DFT results

## zinc-blende CdS [F-43m], +2% biaxial strain in (111), no Poisson relaxation
PBEsol results
mean NN distance: 2.553 Å
min. Cd–1NN distance: 2.553 Å
longest Cd bond length in the first coordination shell: 2.563 Å

## WTiC2 [P-4m2], on the lattice of WSiC2
r2SCAN results
mean NN distance: 1.965 Å
⟨d⟩ from the Ti site to its 4 NNs: 1.991 Å

## cubic CoSe2 [Pa-3], keeping the RuSe2 lattice
PBEsol results
mean NN distance: 2.454 Å
⟨d⟩ from the Co site to its 6 NNs: 2.454 Å

## CaTl [Pm-3m], keeping the CaHg lattice
PBEsol results
mean NN distance: 3.220 Å
⟨d⟩ from the Tl site to its 8 NNs: 3.220 Å

## CrB-type NbB [Cmcm], +2.25% shear strain between [010] and [001]
PBEsol results
mean NN distance: 2.122 Å
min. B–1NN distance: 1.856 Å
longest B bond length in the first coordination shell: 1.900 Å

## HfSiC2 [P-4m2], +1.5% biaxial strain in (001), no Poisson relaxation
r2SCAN results
mean NN distance: 2.018 Å
min. Si–1NN distance: 1.973 Å
longest Si bond length in the first coordination shell: 1.973 Å

## cubic CdF2, +1.6% biaxial strain in (001), no Poisson relaxation
PBEsol results
mean NN distance: 2.360 Å
min. Cd–1NN distance: 2.360 Å
longest Cd bond length in the first coordination shell: 2.360 Å

## Au [I4/mmm]
PBEsol results
remark: doubtful: the k-mesh, or the interpolation on it, may be too coarse
mean NN distance: 2.875 Å
unit-cell parameter a: 2.909 Å
lattice constant c: 4.018 Å

## rock-salt CaS, +2% [001] uniaxial strain, lateral dimensions fixed
PBEsol results
mean NN distance: 2.816 Å
min. Ca–1NN distance: 2.816 Å
longest Ca bond length in the first coordination shell: 2.872 Å

## TiMoN [P3m1], keeping the TiMoC lattice
PBEsol results
mean NN distance: 2.079 Å
⟨d⟩ from the N site to its 6 NNs: 2.087 Å

## NaSnSi [P4/nmm], keeping the NaAlSi lattice
PBEsol results
mean NN distance: 2.767 Å
⟨d⟩ from the Sn site to its 4 NNs: 2.745 Å

## antifluorite Na2Se, +3% [001] uniaxial strain, lateral dimensions fixed
PBEsol results
mean NN distance: 2.962 Å
min. Na–1NN distance: 2.962 Å
longest Na bond length in the first coordination shell: 2.962 Å